Our DFT code (r2SCAN) run on GaAs with 40% AlAs, doped with 10^19.75 cm⁻³ Be and 10^19.45 cm⁻³ Te, grown at 900 °C with anion share 0.7 finished: log₁₀ solid solubility (cm⁻³) = 20.52, dopant supersaturation = -0.242 eV
HSE (33% exact exchange) defect and phase energies in mass action run on ZnTe with 15% ZnSe, doped with 10^16.12 cm⁻³ Li, grown at 720 °C with anion share 0.9 finished: log₁₀ solid solubility (cm⁻³) = 19.69, dopant supersaturation = -0.974 eV
HSE (33% exact exchange) defect and phase energies in mass action run on InP (dopant: Mg, doping density: 10^18.3/cm³, growth: 1000 °C at anion share 0.6) finished: log₁₀ solid solubility (cm⁻³) = 19.80, dopant supersaturation = -0.329 eV
HSE (25% exact exchange in Si, 33% in Ge) defect energies with mass action run on Ge grown at 900 °C and doped with Ga to 10^20.3 cm⁻³ finished: log₁₀ solid solubility (cm⁻³) = 20.72
VASP (PBEsol) run on GaSb with dopant densities of 10^16.5 cm⁻³ for Mg and 10^15 cm⁻³ for O after growth at 700 °C with anion share 0.05 (remark: an upper limit) finished: log₁₀ solid solubility (cm⁻³) = 10.00
VASP (PBEsol) run on MgTe, doped with 10^17.62 cm⁻³ Li, grown at 1000 °C with anion share 0.31 finished: log₁₀ solid solubility (cm⁻³) = 21.48, dopant supersaturation = -0.780 eV
VASP (PBEsol) run on CuGaS2, doped with 10^20.25 cm⁻³ Be, grown at 950 °C with anion share 1 and copper share 1 finished: log₁₀ solid solubility (cm⁻³) = 20.73, dopant supersaturation = -0.132 eV
Our DFT code (r2SCAN) run on GaSb–46% GaAs solid solution with 10^19.62 cm⁻³ Be doping, grown at 400 °C (anion share 0.45) finished: log₁₀ solid solubility (cm⁻³) = 19.99, dopant supersaturation = -0.128 eV